Computed values

In₂AgSn₂Co₃ (R3m), on the lattice of Co3Ni2AgIn2 by BEEF-vdW => net spin moment 0.12 μ_B/atom